Calculated properties

ordered GaP0.5Sb0.5 in P4/mmm
functional: DFT-PBEsol
density of states within about 0.2 eV of the Fermi level: 0.531 states/eV per atom

Ta5WN3 in Cm
functional: SCAN
density of states within about 0.2 eV of the Fermi level: 0.435 states/eV per atom